DFT results

| crystal | symmetry | system | theory | remark | result |
|---|---|---|---|---|---|
| Cd1 S1 Se1 Sn1 | P2/m | - | HSE03 | doubtful | imaginary refractive index (589 nm) 2.009 |
| Ag1 Au1 In4 Pd6 | P3m1 | - | r²SCAN | - | imaginary refractive index (589 nm) 3.172; imaginary refractive index (193 nm) 1.645 |
| O | P4_2/mnm | at 4 gigapascals | sX-LDA | - | imaginary refractive index (589 nm) 0.000; imaginary refractive index (193 nm) 0.000 |
| Hf1 Mg1 N4 Sc2 | P2/m | - | r²SCAN | doubtful: two programs disagree under PBEsol | imaginary refractive index (589 nm) 0.717 |
| ordered PbSnS0.5Te1.5 | P4mm | - | HSE06 | doubtful | imaginary refractive index (589 nm) 3.368 |
| bcc Cr | - | ε_biax = +1% in the (001) plane | r²SCAN | doubtful: two programs disagree under PBEsol | imaginary refractive index (589 nm) 4.167; imaginary refractive index (193 nm) 2.329 |
| Pb4SSe2Te | Cccm | - | r²SCAN | doubtful | imaginary refractive index (589 nm) 1.886 |
| AgSnTlS3 | Cmcm | -0.8% biaxial strain in the (001) plane | PBEsol | doubtful | imaginary refractive index (589 nm) 1.689 |
| Ge1 Ti3 | Pm-3n | - | r²SCAN | doubtful: two programs disagree under PBEsol | imaginary refractive index (589 nm) 3.464 |